Calculated properties

We ran HSE on Al on Zr's site next to Y on Hf's site in HfZrO4 [Pc] (polar orthorhombic phase, Hf and Zr in alternate (001) planes, charge -1, spin 1/2, about C1 symmetry, nucleus: Y with 7 O at 2.14 to 2.43 Å, part of the defect, 2.43 Å from the atom with the most spin) (remark: this charge is never the stable one; the isotropic part lacks core polarization) and found that its ⁸⁹Y isotropic hyperfine coupling constant is 1.15 MHz and its Y-89 axial HFCC b (A∥ = a_iso + 2b) is -0.50 MHz.
We ran harmonic transition-state theory on r²SCAN+rVV10//rev-vdW-DF2 on *CH3N(C)CH2CHCH2 → *CH3N(C)CH2CCH2 + *H over Ni(111) (remark: the same calculation in rev-vdW-DF2 missed its lab check on barriers) and found that its log10(k_f/s⁻¹) at 200 °C is 7.7, its log10(k_f/s⁻¹) at 300 °C is 8.7, its log10(k_f/s⁻¹) at 400 °C is 9.4 and its log10 of the reverse reaction rate per site in s⁻¹ at unit coverages and 300 °C is 8.3.
When an O atom (bonded to 3 In at 2.06 to 2.25 Å) in amorphous In2O3 (defect-free, quenched sample 7) is calculated with r²SCAN (remark: such values missed their lab check; a learned potential made the glass), the ¹⁷O NMR quadrupolar coupling parameter C_Q is 5.00 MHz and the η_Q is 0.58.
We ran PW6B95-D3(BJ)//ωB97X-D3(BJ) on the gas-phase protolysis Pt(MeCp)(CH3)2I + HI → Pt(MeCp)(CH3)I2 + CH4 (remark: the same calculation in ωB97M-V missed its lab check on transition metals' reaction enthalpies) and found that its ΔH_rxn at 298 K is -111.4 kJ mol⁻¹.
When an O atom (bonded to 1 In and 2 Ga; 2.22 Å from the defect) at interstitial H (charge +1; as a hydroxyl; nearest metals Ga at 2.4 Å, Ga at 2.6 Å, In at 2.8 Å, In at 3.1 Å and Zn at 3.3 Å) in low-density amorphous InGaZnO4 (5.24 g/cm³) is calculated with r²SCAN (remark: such values missed their lab check; a learned potential made the glass; includes a lasting rearrangement of the glass), the ¹⁷O NMR quadrupolar coupling parameter C_Q is 4.27 MHz and the η_Q is 0.67.
We ran HSE06 on r²SCAN+rVV10 geometries on polar orthorhombic (Pca21) HfO2 with Sr on 6.25% of the cation sites and compensating vacancies on 3.12% of the O sites ((111) film at -2% biaxial strain, one quasi-random Hf30Sr2O62 cell, lowest unconstrained path found for polarization reversal in 32 formula units) (remark: not checked against measurements; the path passes a structure below both polar states) and found that its ΔE_sw (switching barrier) is 30.7 meV per formula unit.
We ran GGA-PBEsol on Re3 on θ-TaN(0001) terminated by a full NH layer in place of the next N (lowest form found, unreacted with the surface) (remark: the same calculation in r2SCAN+rVV10 missed its lab check; a much lower form may have been missed; rests on an intact structure that is metastable against reacting with the surface; an idealized termination) and found that its binding energy per atom relative to isolated adatoms (positive = bound) is 1.39 eV, its single-atom removal energy, referenced to an isolated adatom on the surface is 2.98 eV, its per-atom energy with the bulk metal as zero is 3.32 eV and its energy released per atom on forming the adsorbed cluster from free gas-phase atoms (positive if exothermic) is 5.46 eV.
When the etch step (*GeH)(*Si)2Si(OH) + HF(g) → (*GeH)(*Si)2SiF + H2O(g) (HF replacing OH) on dimer-reconstructed (100) face of Si0.5Ge0.5 with OH bound to each dimer's silicon atom and H to its germanium partner, alternating sides along the row (at the Si that starts bonded to O at 1.66, Si at 2.35, Si at 2.36 and Ge at 2.47 Å, whose 1.66 Å bond breaks, 1.22 nm² cell) is calculated with transition-state theory on RPBE//r²SCAN+rVV10 (remark: r2SCAN+rVV10 missed its lab check on barriers; one random arrangement of the alloy), the log10 of the forward rate per vacant site (s⁻¹) from the gas at a reactant partial pressure of 1 Torr and 25 °C is -11.5, the log10 of the forward rate per vacant site (s⁻¹) from the gas at a reactant partial pressure of 1 Torr and 250 °C is -5.7, the log10 of the forward rate per vacant site (s⁻¹) from the gas at a reactant partial pressure of 1 Torr and 600 °C is -2.5, the log₁₀ of the surface reaction rate constant k (s⁻¹) from the adsorbed state at 25 °C is -6.7, the log₁₀ of the surface reaction rate constant k (s⁻¹) from the adsorbed state at 250 °C is 1.3 and the log₁₀ of the surface reaction rate constant k (s⁻¹) from the adsorbed state at 600 °C is 5.6.
We ran optB86b-vdW on a PtSSe (S-Pt-Se from the bottom) on PtS2 bilayer in AbC BcA stacking (sites lettered from the bottom, anions in capitals, strained to a common lattice) (remark: not checked against measurements; sensitive to the choice of valence shells) and found that its total energy referenced to the AbC AbC stacking order is 61.44 meV per unit cell and its interlayer distance between facing atomic planes is 2.974 Å.
We ran ωB97X-D3(BJ) on the gas-phase ligand exchange TiH2CpCl + SiH4 → TiH3Cp + SiH3Cl and found that its length of the first reactant's titanium–chlorine bond undergoing reaction is 2.20 Å, its Mayer bond order of the reacting Ti-Cl bond in the first reactant is 1.08, its Hirshfeld atomic charge on titanium in reactant 1 is 0.34 e, its reacting Si-H bond distance in reactant 2 is 1.48 Å, its Mayer bond order of the reacting Si-H bond in the second reactant is 0.96 and its Hirshfeld charge on Si in the second reactant is 0.29 e.
We ran PBEsol on r²SCAN geometries on O on N's site (4.2 Å into the electrode from the electrode's outer plane; nearest its centre are O at 0.0 Å, Ti at 2.2 Å and Ti at 2.2 Å) in a stack of TiN(001)–amorphous SiO2–TiN(001) junction with O added at an areal density of 1.7 nm⁻² (remark: atoms' shifts narrowly missed their lab check; one small model of the interface) and found that its initial-state ΔBE(Ti 2p) due to the defect (avg. of 4 atoms, lower ΔBE of 2 site types 2.2 Å from defect center) is 0.07 eV, its defect-induced Ti 2p XPS binding energy shift in the initial-state approximation for the one atom of the higher-valued of 2 types located 2.2 Å from the center of the defect is 0.13 eV, its defect-induced Ti 2p BE shift in the initial-state approximation (one atom, 2.3 Å from the defect center) is -0.04 eV and its defect-induced N 1s BE shift without final-state effects (mean of 10 atoms 3.0 Å from the defect center) is 0.04 eV.
When the band of the bend of OH bonded to Si (the 2nd highest in wavenumber of 3 such; one mode per cell) at the reacting site before the step O-H* + SiH3(NiPr2) → O-SiH3* + HNiPr2 on amorphous SiO2 with 4.1 OH per nm² (1.5 nm² cell) is calculated with r²SCAN+rVV10 (remark: not checked against measurements; one small patch, and a learned potential made the glass), the I_IR per cell (E ⊥ surface) is 13 km/mol.
When HCHO(ads) → HCO(ads) + H(ads) on Ru(0001) at a PhEt precoverage of 1.3 nm⁻² (1.59 nm² cell, PhEt: ethylbenzene) is calculated with r²SCAN+rVV10//rev-vdW-DF2 (remark: the same calculation in rev-vdW-DF2 missed its lab check on clean surfaces' barriers; the clean surface's cell may differ in width), the transition-state destabilisation relative to the clean surface, both energies referenced to the gas (positive = less stable) is -0.04 eV.
When Au_i in zinc-blende gallium(III) antimonide [F-43m] is calculated with HSE (remark: a lower state may be missing; this method missed its lab check), the highest stable charge state is 1 e and the lowest charge state that is stable is 0.00 e.
We ran r²SCAN+rVV10 on SiHCl3 on GaN(0001) terminated by a 3:1 mix of NH2 and NH3 on the top Ga atoms (coverage 0.95 per nm², intact) (remark: the slab has an unscreened polarization field) and found that its smallest interatomic distance between non-bonded adsorbate Cl and surface H atoms is 2.96 Å, its largest Δd(Si-Cl) on adsorption is 0.006 Å and its largest Δd(Si-H) on adsorption is 0.000 Å.
When a Ca_Zr-Cl_O pair in monoclinic zirconium oxide (charge 0, spin 1/2, on the O site with 3 Zr at a mean 2.09 Å, about C1 symmetry, nucleus: O with 2 Zr at 2.13 to 2.22 Å, 1 Ca at 2.31 Å, 1 Cl at 2.43 Å and 1 O at 2.44 Å, with the most spin) is calculated with PBEsol on HSE06 geometries (remark: this charge is never the stable one), the ¹⁷O Fermi contact term is -24.8 MHz, the ¹⁷O dipolar hyperfine coupling T (A∥ = a_iso + 2T) is -89.6 MHz, the electric quadrupole interaction constant eQV_zz/h of O-17 is -9.29 MHz and the local spin population from Voronoi analysis is 0.580 electrons.
When the surface reaction Al(C2H5)3Cl* + RuCl(CO)3* ⟶ Al(C2H5)2Cl* + Ru(C2H5)Cl(CO)3* on the Al/Ru-terminated RuAl(110) slab is calculated with harmonic transition-state theory on optB88-vdW//rev-vdW-DF2 (remark: the same calculation in rev-vdW-DF2 missed its lab check on barriers; a ligand is bound by another atom than usual; a lower path, on which other bonds change too, may exist; the barrier may be far too high, as the path may not begin at the reactant's lowest pose; only an estimate, as no saddle converged), the log10 of the reverse reaction rate per site in s⁻¹ at unit coverages and 300 °C is -13.1.
We ran rev-vdW-DF2 on the band of the bend of OH bonded to two Al (2 modes per cell) at the reacting site after the step O-H* + O-SiMe2(NMe2)* → (O)2SiMe2* + HNMe2 (earlier: SiMe2(NMe2)2 binds at O-H and loses NMe2 as HNMe2) on α-Al2O3(0001) (hydroxylated, bridging OH: 15.3 nm⁻²) (1.4 nm² cell) (remark: such values missed their lab check in r2SCAN+rVV10; the product may have lower forms; less sure, as it couples to atoms that were held) and found that its intensity-weighted average harmonic wavenumber is 782 cm^-1.
We ran r²SCAN on diffusion of interstitial Al in cubic scandium(III) oxide (path: the lowest for long-range travel, charge +3) (remark: a rival form or path lies close; not checked against measurements) and found that its pressure derivative of the migration barrier, dE_m/dP is -2.2 Å3, its rate of change of the diffusion barrier with equibiaxial tensile strain in the (001) plane, lowest value over orientations is -19 meV/%, its highest slope of migration energy vs. tensile biaxial strain in the (001) plane among hop orientations is 54 meV/%, its minimum strain derivative of the migration barrier over orientations, uniaxial stress along [110] (tensile strain positive) is -53 meV/% and its maximum strain derivative of the migration barrier over orientations, uniaxial stress along [110] (tensile strain positive) is 85 meV/%.
We ran r²SCAN on a Zn atom (bonded to 4 O; to 3 O without the defect; 2.97 Å from the defect) at interstitial H (charge -1; as H on metal; nearest metals Ga at 1.6 Å, Ga at 2.7 Å, Zn at 3.0 Å, Zn at 3.0 Å and Ga at 3.1 Å) in amorphous Ga-Zn oxide (Ga:Zn = 2:1) (remark: such values missed their lab check; a learned potential made the glass; usually not the lowest form at this charge) and found that its electric quadrupole interaction constant C_Q(⁶⁷Zn) is -7.2 MHz and its η_Q is 0.45.
When an ordered monolayer of the carboxylic acid C12H25NO2 (R-COOH → RCOO* + ½ H2, R = 11-aminoundecyl) on bare Mo(110) (3.58 molecules per nm², 1 per cell) is calculated with rev-vdW-DF2 (remark: this kind of calculation missed its lab check; a carboxylate has bent over, and binds through its carbon too), the d_SAM (top uncoated-surface atom to top adsorbate atom, excl. H) is 11.3 Å.
When the reaction Co(acac)2* → Co(acac)* + acac* on Si-terminated CoSi2(111) precovered with 16.1 Si per nm² (1.49 nm² cell, acac: acetylacetonate) is calculated with rev-vdW-DF2 (remark: this method missed its lab check on clean surfaces' barriers; the barrier may be too high, as the path starts above the reactants' lowest state; the program warned about an electronic state), the activation energy (E_a) relative to the adsorbed reactant state is 0.96 eV, the TS energy vs. gas-phase reactant is -1.01 eV and the transition-state destabilisation relative to the clean surface, both energies referenced to the gas (positive = less stable) is 0.38 eV.
We ran r²SCAN+rVV10//rev-vdW-DF2 on SiH2I2* → SiH2I* + I* over Si-terminated NiSi2(111) in the presence of 5.2 CH2CHCH2 per nm² (1.15 nm² cell) (remark: not checked against measurements; the surface itself rearranges; the layer has a lower arrangement that the search missed; the search may have missed a lower arrangement of the layer) and found that its ΔE_r (each adsorbed species calculated separately) is -0.63 eV.
When an added Re atom in a-Ru70Ta30 (relaxed from the largest voids, mean over sites) is calculated with r²SCAN (remark: a learned potential made the glass), the Re Bader charge in the transition state for the lowest-barrier migration hop is -0.06 e, the volume of the Bader basin of Re at the easiest hop's saddle is 16.1 Å3, the atomic magnetic moment of Re at the saddle of the minimum-barrier hop is 0 μB and the nearest-neighbour distance of Re at the saddle point of the lowest-barrier hop is 2.44 Å.